DFT results

Mn2PdRhTe2 (P-4m2) by r2SCAN -> magnetic moment 1.51 μB per atom
Heusler Cu2HfAl (Fm-3m) by PBEsol -> magnetic moment 0.00 μB per atom
Er1 Pt2 (Fd-3m) by r2SCAN (remark: 4f moments left out) -> magnetic moment 0.00 μB per atom; vs measured: saturation moment per atom = 2.49 μB
Cu1 P1 S1 Zr1 (Pnma) by r2SCAN -> magnetic moment 0.00 μB per atom
CaLaSiI3 (P3m1) by r2SCAN -> magnetic moment 0.00 μB per atom
Ge1 Lu1 Ni2 Sn1 V1 (P-4m2) by HSE06 -> magnetic moment 0.07 μB per atom
Rh1 Ru3 Sb9 Te3 (R3) by r2SCAN -> magnetic moment 0.00 μB per atom
Pd6 Se2 Si1 (P-62m) by PBEsol -> magnetic moment 0.00 μB per atom
Nb1 O11 Ta3 Tl2 (C222<sub>1</sub>) by r2SCAN -> magnetic moment 0.00 μB per atom
C8 Li1 Na3 Pd2 (Pm) by HSE06 -> magnetic moment 0.00 μB per atom
Ge1 Hg1 Rb2 Te6 Zn2 (C2/c) by r2SCAN -> magnetic moment 0.00 μB per atom
Hg1 K2 Sn1 Te4 (I-42m) by r2SCAN+rVV10 -> magnetic moment 0.00 μB per atom
Cu3 Ga3 Zn1 (R-3m) by r2SCAN -> magnetic moment 0.00 μB per atom
Al1 In1 S4 Zn1 (Imma) by r2SCAN+rVV10 -> magnetic moment 0.00 μB per atom
CaPdO3 (Cmcm) by r2SCAN+rVV10 -> magnetic moment 0.00 μB per atom
trirutile zinc antimonate by r2SCAN -> magnetic moment 0.00 μB per atom